First-principles data

Calculations on a bilayer of GaSe-type Ga2SeTe (Te-Ga-Ga-Se from the bottom) on ZrSe2 in AbC BccB stacking (stacking sequence read from the bottom up, capital letters denote anions, lattice-matched by strain) with rev-vdW-DF2 (remark: not checked against measurements; rough, as the gap is nearly or fully closed) yield an E$_{v}$ vs. top-surface vacuum level of -5.289 eV and a CBM energy referenced to the top-surface vacuum level of -5.301 eV.
With r²SCAN+rVV10, we obtain for a bilayer of GaSe-type GaInS2 (S-In-Ga-S from the bottom) on HfSe2 in AbC AccA stacking (sites lettered from the bottom, anions in capitals, strained to a common lattice) (remark: not checked against measurements) a VBM at Γ relative to the vacuum level above of -5.485 eV, a contribution of layer 1 from the bottom to the valence band maximum of 100 %, a contribution of layer 2 from the bottom to the valence band maximum of 0.00 %, a CBM energy at the M point referenced to the top-surface vacuum level of -4.633 eV, a wavefunction weight on layer 1 from the bottom at the conduction band edge E$_{c}$ of 99 % and a wavefunction weight on layer 2 from the bottom at the conduction band edge E$_{c}$ of 1 %.
Calculations on the SnSe$_{2}$ monolayer supported on a polar α-In$_{2}$Se$_{3}$-like In$_{2}$Te$_{3}$ monolayer (2×2 overlayer on a (√3×√3)R30° polar substrate strained to fit, tetrahedral side up, substrate P↑ (toward SnSe$_{2}$)) with HSE06 on r²SCAN+rVV10 geometries (remark: not checked against measurements; rough, as the gap is nearly or fully closed) yield a valence band maximum relative to the vacuum above (at 0.50 of the way from Γ to K in the supercell's folded zone) of -5.165 eV, a contribution of layer 1 from the bottom to the valence band maximum of 100 %, a contribution of layer 2 from the bottom to the valence band maximum of 0.00 %, a vacuum-aligned CBM (top-surface vacuum, supercell Γ) of -5.112 eV, a wavefunction weight on layer 1 from the bottom at the conduction band edge E$_{c}$ of 1 % and a wavefunction weight on layer 2 from the bottom at the conduction band edge E$_{c}$ of 99 %.
With rev-vdW-DF2 with spin-orbit coupling, we obtain for a bilayer of boron phosphide on WSSe (Se-W-S from the bottom) in AbA Cb stacking (stacking sequence read from the bottom up, capital letters denote anions, lattice-matched by strain) (remark: not checked against measurements) a VBM energy at K with the top-side vacuum level set to zero of -5.317 eV, a contribution of layer 1 from the bottom to the valence band maximum of 44 %, a contribution of layer 2 from the bottom to the valence band maximum of 56 %, an energy of the conduction band bottom at K with the top-side vacuum level set to zero of -4.430 eV, a wavefunction weight on layer 1 from the bottom at the conduction band edge E$_{c}$ of 2 % and a wavefunction weight on layer 2 from the bottom at the conduction band edge E$_{c}$ of 98 %.
Calculations on MoS$_{2}$, 6 layers, stacking AbA BcB AbA BcB CaC AbA (bottom-up stacking notation, uppercase anions) with r²SCAN+rVV10 (remark: not checked against measurements) yield a VBM at Γ relative to the vacuum level above of -5.602 eV, a contribution of layer 1 from the bottom to the valence band maximum of 1 %, a contribution of layer 2 from the bottom to the valence band maximum of 5 %, a contribution of layer 3 from the bottom to the valence band maximum of 13 %, a contribution of layer 4 from the bottom to the valence band maximum of 30 % and a contribution of layer 5 from the bottom to the valence band maximum of 39 %.
With rev-vdW-DF2 with spin-orbit coupling, we obtain for double-layer MoSSe with AbA BcB stacking order and Se-terminated outer surfaces (planes Se, Mo, S, S, Mo, Se) (vertical pressure P$_{z}$ = 4 GPa, site labels in bottom-up order, uppercase anions) (remark: not checked against measurements) a VBM at Γ relative to the vacuum level above of -4.599 eV, a contribution of layer 1 from the bottom to the valence band maximum of 46 %, a contribution of layer 2 from the bottom to the valence band maximum of 54 %, an energy of the conduction band bottom at K with the top-side vacuum level set to zero of -4.023 eV, a wavefunction weight on layer 1 from the bottom at the conduction band edge E$_{c}$ of 100 % and a wavefunction weight on layer 2 from the bottom at the conduction band edge E$_{c}$ of 0.00 %.
Calculations on a bilayer of H-MoSeTe (Te-Mo-Se from the bottom) on H-MoSeTe (Se-Mo-Te from the bottom) in AbA BaB stacking (bottom-up stacking notation, uppercase anions) with r²SCAN+rVV10 (remark: not checked against measurements) yield a VBM energy at K with the top-side vacuum level set to zero of -5.700 eV, a contribution of layer 1 from the bottom to the valence band maximum of 50 %, a contribution of layer 2 from the bottom to the valence band maximum of 50 %, an E$_{CBM}$(0.58 Γ→K) − E$_{vac}$ (top side) of -4.451 eV, a wavefunction weight on layer 1 from the bottom at the conduction band edge E$_{c}$ of 50 % and a wavefunction weight on layer 2 from the bottom at the conduction band edge E$_{c}$ of 50 %.
Calculations on a bilayer of GaSe-type Ga2SSe (S-Ga-Ga-Se from the bottom) in AbbA CaaC stacking (bottom-up stacking notation, uppercase anions) with r²SCAN+rVV10 (remark: not checked against measurements) yield a VB maximum position w.r.t. the vacuum above the slab (at 0.17 of the Γ→K segment) of -5.730 eV, a contribution of layer 1 from the bottom to the valence band maximum of 65 %, a contribution of layer 2 from the bottom to the valence band maximum of 35 %, a CBM energy at the M point referenced to the top-surface vacuum level of -3.601 eV, a wavefunction weight on layer 1 from the bottom at the conduction band edge E$_{c}$ of 11 % and a wavefunction weight on layer 2 from the bottom at the conduction band edge E$_{c}$ of 89 %.
With r²SCAN+rVV10, we obtain for a bilayer of SnSSe (Se-Sn-S from the bottom) on SnSe2 in AbC AbC stacking (sites lettered from the bottom, anions in capitals, strained to a common lattice) (remark: not checked against measurements) a VBM energy at 0.24 of the Γ→M path referenced to the vacuum level above of -6.529 eV, a contribution of layer 1 from the bottom to the valence band maximum of 96 %, a contribution of layer 2 from the bottom to the valence band maximum of 4 %, a CBM energy at the M point referenced to the top-surface vacuum level of -5.513 eV, a wavefunction weight on layer 1 from the bottom at the conduction band edge E$_{c}$ of 60 % and a wavefunction weight on layer 2 from the bottom at the conduction band edge E$_{c}$ of 40 %.
Calculations on a parallel bilayer of GaSe-type AlTe in AbbA BccB stacking (bottom-up stacking notation, uppercase anions) with LDA (remark: not checked against measurements) yield an E$_{v}$ vs. top-surface vacuum level of -5.175 eV and a CBM energy referenced to the top-surface vacuum level of -3.916 eV.
Calculations on a bilayer of α-In2Se3-type Al2Se3 (fourfold side down) on α-In2Se3-type Al2Se3 (fourfold side up) in AcBbA BaAcB stacking (sites lettered from the bottom, anions in capitals) with rev-vdW-DF2 with spin-orbit coupling (remark: not checked against measurements) yield a VBM at Γ relative to the vacuum level above of -6.571 eV, a contribution of layer 1 from the bottom to the valence band maximum of 50 %, a contribution of layer 2 from the bottom to the valence band maximum of 50 %, a CBM energy at the M point referenced to the top-surface vacuum level of -5.119 eV, a wavefunction weight on layer 1 from the bottom at the conduction band edge E$_{c}$ of 50 % and a wavefunction weight on layer 2 from the bottom at the conduction band edge E$_{c}$ of 50 %.
Calculations on a one-layer AlGaSSe$_{2}$ sheet isostructural with α-In$_{2}$Se$_{3}$, atomic layers Se-Al-S-Ga-Se counted from the bottom (polar form = fourfold metal below, reversed form = fourfold metal above, evaluated at the polar form's lattice) with PBEsol with spin-orbit coupling (remark: not checked against measurements) yield a VBM at Γ relative to the vacuum level above of -4.564 eV and a conduction band minimum at Γ relative to the top vacuum level of -3.432 eV.